Calculations on the (001) surface of MgZn2 (C2/c) (4.8 Å film) with LDA yield a workfunction of 4.14 eV.